- C at the Σ7 (21-30)[0001] symmetric tilt grain boundary in hcp Ru, most stable site, one solute atom per 0.61 nm²: r2SCAN shortest C-Ru distance from the solute 1.98 angstrom, Q<sub>Bader</sub>(C solute) -0.79 e, volume of the Voronoi polyhedron around the C solute 10.0 Å3